hybrid DFT (HSE06) gives AlSnSe2 (space group I4/mcm, tetragonal) a volume of 26.7 Å³ per atom.
SevenNet-l3i5 (machine-learned potential) predicts that YZrCu2 (space group Fm-3m, cubic) has a volume of 19.1 Å³ per atom.
PBEsol+D3 predicts that SrCu2S2 (space group I4/mmm) has a volume of 16.8 Å³ per atom.
DFT (r2SCAN) predicts that PtGaGe (space group F-43m, cubic) has a volume of 17.7 Å³ per atom.
hybrid DFT (HSE06) gives TaW4 (space group P-1, triclinic) a volume of 16.2 Å³ per atom.
DFT (r2SCAN) gives TiNbGe (space group I4/mmm, tetragonal) a volume of 17.0 Å³ per atom.
WC gives CdGe3C2 (space group P3m1, trigonal) (under 5 GPa pressure) a volume of 15.7 Å³ per atom.
TM predicts that RbAg2YCl6 (space group R-3, rhombohedral) has a volume of 30.3 Å³ per atom.